Calculated properties

| Compound | Symmetry | System | Theory | Result |
|---|---|---|---|---|
| BaPt2Ni | R-3m | on the lattice of BaIr2Ni | DFT-PBEsol | mean density of states in a window of roughly ±0.2 eV centred on EF 0.782 states/eV per atom; mean magnitude of the group velocity on the Fermi surface 4.424 10⁵ m/s; Drude plasma energy ħω_p averaged over directions 5.026 eV; ħω_p,ab 6.033 eV; c-axis Drude plasma frequency 1.725 eV; ρ0λ averaged over transport directions 10.72 10⁻¹⁶ Ω m² |
| SnLaMg | P4/nmm | - | rSCAN | mean density of states in a window of roughly ±0.2 eV centred on EF 0.861 states/eV per atom |
| GaTa2Si | R3m | - | DFT-PBEsol | mean density of states in a window of roughly ±0.2 eV centred on EF 0.571 states/eV per atom; mean magnitude of the group velocity on the Fermi surface 3.979 10⁵ m/s |
| Y3As2Bi | P-3m1 | - | DFT-HSE06 | mean density of states in a window of roughly ±0.2 eV centred on EF 0.137 states/eV per atom; isotropic shear modulus μ (Hill approximation) 47.86 GPa; Young's modulus (Voigt–Reuss–Hill average) 117.9 GPa; elastic stiffness constant C11 131.2 GPa; elastic stiffness constant C12 36.65 GPa; elastic stiffness constant C13 49.58 GPa |
| Zn4AgAu3 | R-3m | - | DFT-PBEsol | mean density of states in a window of roughly ±0.2 eV centred on EF 0.238 states/eV per atom |
| Mg2TaCu | I4/mmm | - | DFT-HSE06 | mean density of states in a window of roughly ±0.2 eV centred on EF 0.456 states/eV per atom |
| Ru5CoTa2 | I4/mmm | at a pressure of 6 GPa | WC | mean density of states in a window of roughly ±0.2 eV centred on EF 1.079 states/eV per atom |
| Mo2Ta | Cmcm | in the unit cell of WMo2 | MS-PBEl | mean density of states in a window of roughly ±0.2 eV centred on EF 0.480 states/eV per atom |
| ZnAu2MgBa | I-4m2 | - | DFT-r2SCAN | mean density of states in a window of roughly ±0.2 eV centred on EF 0.401 states/eV per atom; Drude plasma energy ħω_p averaged over directions 4.627 eV; ħω_p,ab 4.986 eV; c-axis Drude plasma frequency 3.807 eV; ρ0λ averaged over transport directions 17.32 10⁻¹⁶ Ω m²; ab-plane ρ × λ 14.65 10⁻¹⁶ Ω m² |
| WRu3Si4 | R3 | - | DFT-r2SCAN | mean density of states in a window of roughly ±0.2 eV centred on EF 0.532 states/eV per atom |
| InIr7 | Fm-3m | - | vdW-DF-cx | mean density of states in a window of roughly ±0.2 eV centred on EF 0.773 states/eV per atom |
| MoPt2-type VPt2 | Immm | - | DFT-HSE06 | mean density of states in a window of roughly ±0.2 eV centred on EF 0.483 states/eV per atom; mean magnitude of the group velocity on the Fermi surface 6.627 10⁵ m/s |